polar orthorhombic (space group No. 29) HfO₂ co-substituted with La (12.5% of cation sites) and Ti (6.25% of cation sites) plus compensating O-site vacancies (3.12% of O sites), fully relaxed (zero stress), one Hf₂₆La₄Ti₂O₆₂ SQS realization, single ferroelectric domain, Voigt axes 1 ∥ long lattice vector and 3 ∥ P counted from fluorite / DFT (PBEsol) (remark: not checked against measurements; the polar phase is strongly distorted) / piezoelectric tensor component e31 -0.81 C m⁻² / piezoelectric tensor component e32 -0.56 C m⁻² / piezoelectric tensor component e15 -0.22 C m⁻² / piezoelectric tensor component e24 0.45 C m⁻²
wurtzite-structure AlN with 41.7% of its cation sites occupied by Sc, (0001) film, ε_xx = ε_yy = +3%, single SQS cell (Al₂₈Sc₂₀N₄₈), single ferroelectric domain / r2SCAN+rVV10 (remark: not checked against measurements) / piezoelectric tensor component e31 -0.87 C m⁻² / piezoelectric tensor component e15 -0.05 C m⁻² / e31,f -6.69 C m⁻²
polar Pca2₁ orthorhombic Hf₀.₅Zr₀.₅O₂, single-domain (101) epitaxial film at +3% in-plane biaxial strain, single Hf₁₆Zr₁₆O₆₄ SQS, 1 ∥ long axis, 3 ∥ polarization defined relative to the fluorite phase / r2SCAN+rVV10 (remark: not checked against measurements) / piezoelectric tensor component e31 -3.95 C m⁻² / piezoelectric tensor component e32 -2.50 C m⁻² / piezoelectric tensor component e15 -0.46 C m⁻² / piezoelectric tensor component e24 0.73 C m⁻²
cation-codoped polar orthorhombic ZrO₂ containing Al (6.25% of cation sites) and Ta (6.25% of cation sites), single-domain (001) epitaxial film at -2% in-plane biaxial strain, single Zr₂₈Al₂Ta₂O₆₄ SQS, 1 ∥ long axis, 3 ∥ polarization defined relative to the fluorite phase / DFT (PBEsol) (remark: not checked against measurements) / piezoelectric tensor component e31 -1.33 C m⁻² / piezoelectric tensor component e32 -2.07 C m⁻² / piezoelectric tensor component e15 -0.15 C m⁻² / piezoelectric tensor component e24 0.87 C m⁻²